Computed values

## alpha-BeO, hydrogen interstitial (H_i), in the lowest form on its migration path
r²SCAN results
remark: a rival form or path lies close; not checked against measurements
lowest principal elastic dipole moment at charge +1 and EF = Ev (positive sign: defect expands the lattice): 3.3 eV
intermediate principal component of the defect elastic dipole in charge state +1, Fermi energy at the valence-band maximum, positive for a defect that expands the host: 3.3 eV
maximum eigenvalue of the elastic dipole tensor Pij for q = +1 and EF = E_VBM (positive = expansive): 13.0 eV

## alpha-Al2O3 in R-3c, carbon–oxygen defect pair (C_Al–O_i), in its lowest form at each charge
r²SCAN results
remark: not checked against measurements
lowest principal elastic dipole moment at charge +1 and EF = Ev (positive sign: defect expands the lattice): 11.2 eV
intermediate principal component of the defect elastic dipole in charge state +1, Fermi energy at the valence-band maximum, positive for a defect that expands the host: 15.6 eV
maximum eigenvalue of the elastic dipole tensor Pij for q = +1 and EF = E_VBM (positive = expansive): 18.5 eV

## Si, vacancy–oxygen defect pair (V_Si–O_i), in its lowest form at each charge
HSE06 results
lowest principal elastic dipole moment at charge -1 and EF = Ev (positive sign: defect expands the lattice): -16.8 eV
intermediate principal component of the defect elastic dipole in charge state -1, Fermi energy at the valence-band maximum, positive for a defect that expands the host: -5.8 eV
maximum eigenvalue of the elastic dipole tensor Pij for q = -1 and EF = E_VBM (positive = expansive): 1.2 eV

## β-Ga2O3 in C2/m, interstitial C, in the lowest form on its migration path
GGA-PBEsol results
remark: a rival form or path lies close; not checked against measurements
lowest principal elastic dipole moment at charge +4 and EF = Ev (positive sign: defect expands the lattice): 8.4 eV
intermediate principal component of the defect elastic dipole in charge state +4, Fermi energy at the valence-band maximum, positive for a defect that expands the host: 16.9 eV
maximum eigenvalue of the elastic dipole tensor Pij for q = +4 and EF = E_VBM (positive = expansive): 20.6 eV

## 4H-SiC in P63mc, Cl on C's site next to interstitial H, in its lowest form at each charge
DD-r2SCAN results
remark: not checked against measurements
lowest principal elastic dipole moment at charge +1 and EF = Ev (positive sign: defect expands the lattice): 18.3 eV
intermediate principal component of the defect elastic dipole in charge state +1, Fermi energy at the valence-band maximum, positive for a defect that expands the host: 21.8 eV
maximum eigenvalue of the elastic dipole tensor Pij for q = +1 and EF = E_VBM (positive = expansive): 22.9 eV

## GaN, zirconium–vacancy defect pair (ZrGa–VGa), in the lowest form on its migration path
GGA-PBEsol results
remark: a rival form or path lies close; not checked against measurements
lowest principal elastic dipole moment at charge -2 and EF = Ev (positive sign: defect expands the lattice): 0.2 eV
intermediate principal component of the defect elastic dipole in charge state -2, Fermi energy at the valence-band maximum, positive for a defect that expands the host: 11.1 eV
maximum eigenvalue of the elastic dipole tensor Pij for q = -2 and EF = E_VBM (positive = expansive): 12.5 eV

## hexagonal La2O3 in P-3m1, interstitial Ag, in the lowest form on its migration path
GGA-PBEsol results
remark: not checked against measurements
lowest principal elastic dipole moment at charge +1 and EF = Ev (positive sign: defect expands the lattice): 8.0 eV
intermediate principal component of the defect elastic dipole in charge state +1, Fermi energy at the valence-band maximum, positive for a defect that expands the host: 9.3 eV
maximum eigenvalue of the elastic dipole tensor Pij for q = +1 and EF = E_VBM (positive = expansive): 9.3 eV

## cubic Y2O3 in Ia-3, interstitial O, in its lowest form at each charge
DD-r2SCAN results
remark: not checked against measurements
lowest principal value of the force dipole tensor at defect charge q = 0 (positive when it dilates the crystal): 1.9 eV
middle principal value of the elastic dipole tensor Pij at q = 0 (positive = expands the crystal): 7.8 eV
maximum eigenvalue of the elastic dipole tensor Pij for q = 0 (positive = expansive): 11.5 eV

## fluorite-type NiSi2, germanium–vacancy defect pair (GeSi–VSi), in the lowest form on its migration path
RPBE results
remark: not checked against measurements
minimum principal component of the elastic dipole tensor (positive = expansive): -6.5 eV
middle principal value of the elastic dipole tensor Pij (positive = expands the crystal): -6.2 eV
largest principal value of the elastic dipole tensor (positive for lattice expansion): -4.4 eV

## β-Si3N4, oxygen–oxygen defect pair (O_i–O_i), in its lowest form at each charge
HSE06 results
remark: the supercell may bias an open shell's anisotropy; not checked against measurements
lowest principal elastic dipole moment at charge -1 and EF = Ev (positive sign: defect expands the lattice): 7.4 eV
intermediate principal component of the defect elastic dipole in charge state -1, Fermi energy at the valence-band maximum, positive for a defect that expands the host: 18.6 eV
maximum eigenvalue of the elastic dipole tensor Pij for q = -1 and EF = E_VBM (positive = expansive): 30.0 eV

## anatase (TiO2), scandium-on-titanium substitution (ScTi), in its lowest form at each charge
r²SCAN results
remark: not checked against measurements
lowest principal elastic dipole moment at charge -1 and EF = Ev (positive sign: defect expands the lattice): 5.8 eV
intermediate principal component of the defect elastic dipole in charge state -1, Fermi energy at the valence-band maximum, positive for a defect that expands the host: 9.7 eV
maximum eigenvalue of the elastic dipole tensor Pij for q = -1 and EF = E_VBM (positive = expansive): 9.7 eV

## ZrHfO4 in Pc, fluorine–tungsten defect pair (FO–WHf), an ordered alloy, in its lowest form at each charge
DD-r2SCAN results
remark: the supercell may bias an open shell's anisotropy; not checked against measurements
lowest principal value of the force dipole tensor at defect charge q = 0 (positive when it dilates the crystal): 2.8 eV
middle principal value of the elastic dipole tensor Pij at q = 0 (positive = expands the crystal): 4.8 eV
maximum eigenvalue of the elastic dipole tensor Pij for q = 0 (positive = expansive): 7.1 eV

## cubic BAs, oxygen interstitial (O_i), in the lowest form on its migration path
GGA-PBEsol results
remark: not checked against measurements
lowest principal value of the force dipole tensor at defect charge q = 0 (positive when it dilates the crystal): 2.6 eV
middle principal value of the elastic dipole tensor Pij at q = 0 (positive = expands the crystal): 3.8 eV
maximum eigenvalue of the elastic dipole tensor Pij for q = 0 (positive = expansive): 25.0 eV

## C in Fd-3m, lattice vacancy (VC), in its lowest form at each charge
HSE06 results
lowest principal elastic dipole moment at charge +1 and EF = Ev (positive sign: defect expands the lattice): -1.1 eV
intermediate principal component of the defect elastic dipole in charge state +1, Fermi energy at the valence-band maximum, positive for a defect that expands the host: -0.7 eV
maximum eigenvalue of the elastic dipole tensor Pij for q = +1 and EF = E_VBM (positive = expansive): 7.5 eV

## HfO2 in Pca21, interstitial O next to interstitial O, in its lowest form at each charge
HSE06 results
remark: not checked against measurements
lowest principal elastic dipole moment at charge -2 and EF = Ev (positive sign: defect expands the lattice): 6.1 eV
intermediate principal component of the defect elastic dipole in charge state -2, Fermi energy at the valence-band maximum, positive for a defect that expands the host: 20.2 eV
maximum eigenvalue of the elastic dipole tensor Pij for q = -2 and EF = E_VBM (positive = expansive): 33.4 eV

## alpha-quartz SiO2, palladium-on-silicon substitution (PdSi), in its lowest form at each charge
DD-r2SCAN results
remark: the spin is unsure; the supercell may bias an open shell's anisotropy; not checked against measurements
lowest principal value of the force dipole tensor at defect charge q = 0 (positive when it dilates the crystal): -5.8 eV
middle principal value of the elastic dipole tensor Pij at q = 0 (positive = expands the crystal): 3.1 eV
maximum eigenvalue of the elastic dipole tensor Pij for q = 0 (positive = expansive): 7.3 eV